DFT results

With r²SCAN on r²SCAN+rVV10 geometries, we obtain for a surface Al atom (bonded to F and 3 N; 1.7 Å below the adsorbate-free surface's top heavy atom; one of 3 alike) beside intact adsorbed AlMe3 on AlN(0001) with a 3:4 ratio of adsorbed F to top-layer Al (coverage 1.00 per nm²) (remark: the slab has an unscreened polarization field; a bond of the surface opens) a Bader charge on Al in the ground state of 2.43 e, an Al Bader charge (core-hole state, incl. hole charge) of 2.79 e and a spread of initial-state Al 2p3/2 binding-energy shifts over like sites (maximum minus minimum) of 0.18 eV.
With r²SCAN (VASP), we obtain for Al_Ag at the (111) CTB in metallic silver (Ag) (Fm-3m, No. 225) a Bader charge on Al at the site closest to the fault plane of 1.0 e, a distance from Al on the site closest to the fault plane to its nearest Ag neighbor of 2.873 angstrom, an off-center displacement of Al at the site closest to the fault plane of 0.00 angstrom, a net atomic charge of Al from Bader analysis, far from the fault of 1.0 e, a minimum Al–Ag distance far from the fault plane of 2.874 angstrom and an Al off-site displacement (far from the fault plane) of 0.00 angstrom.
Calculations on a surface Al atom (bonded to 3 O, and to C of the adsorbate; 0.2 Å below the adsorbate-free surface's top heavy atom) beside reacted GaMe3 (split into C2H6Ga (on O) and CH3 (on Al)) on bare a-Al2O3 (coverage 0.90 per nm²) with r²SCAN on r²SCAN+rVV10 geometries (remark: one small patch, and a learned potential made the glass; other products may be lower) yield a Bader charge on Al in the ground state of 2.42 e and an Al Bader charge (core-hole state, incl. hole charge) of 2.75 e.
With r2SCAN meta-GGA, we obtain for the Al-W pair (Al_Hf–W_Hf) in hafnium zirconate (HfZrO4) (Pc, No. 7) (polar orthorhombic phase, Hf and Zr in alternate (001) planes, charge +1, atom: Al with 6 O at 1.89 to 2.14 Å, part of the defect) a ground-state Bader charge of Al of 2.52 e.
Calculations on Al on B's site next to Si on B's site in h-BN (P63/mmc) (at the measured lattice, charge -1, atom: Al with 4 N at 1.74 to 2.09 Å, part of the defect) with r2SCAN meta-GGA yield a ground-state Bader charge of Al of 2.40 e.
Calculations on a surface Al atom (bonded to 9 Al, and to Zr of the adsorbate; 0.2 Å above the adsorbate-free surface's top heavy atom) beside intact adsorbed ZrCp(NMe2)3 on bare Al(111) slab (coverage 0.91 per nm²) with r²SCAN on r²SCAN+rVV10 geometries (remark: partly dissociated, with a bond stretched by over 18%) yield a Bader charge on Al in the ground state of -0.20 e and an Al Bader charge (core-hole state, incl. hole charge) of -1.54 e.
Calculations on tantalum trialuminide (TaAl3) (I4/mmm, No. 139) (D022 structure) with r2SCAN meta-GGA yield a net Bader atomic charge of Al, site with 8 Al plus 4 Ta nearest neighbors of 0.45 e.
With r2SCAN meta-GGA, we obtain for the Al-Al pair (Al_La–Al_La) in hexagonal lanthanum sesquioxide (P-3m1, No. 164) (charge 0, atom: Al with 4 O at 1.77 to 1.86 Å and 1 Al at 2.65 Å, part of the defect) a ground-state Bader charge of Al of 2.45 e.
Calculations on the Al-Sc pair (Al_Ga–Sc_Ga) in gallium mononitride (GaN) (charge 0, atom: Al with 4 N at 1.88 to 1.91 Å, part of the defect) with r2SCAN meta-GGA yield a ground-state Bader charge of Al of 2.41 e.
With r²SCAN on r²SCAN+rVV10 geometries, we obtain for an Al atom (in AlCl2; bonded to 2 Cl, and to 2 O of the surface) of the adsorbed product of the step O-H* + AlCl3 → O-AlCl2* + HCl on hydroxylated anatase TiO2(001) slab with 4.7 terminally bound OH per nm² of surface (coverage 0.78 per nm²) (remark: the real surface's full reconstruction is left out; the product may have lower forms) a Bader charge on Al in the ground state of 2.44 e, an Al Bader charge (core-hole state, incl. hole charge) of 2.78 e and a Bader electrons gained by the adsorbate upon core-hole creation (overestimates the charge transfer) of 0.28.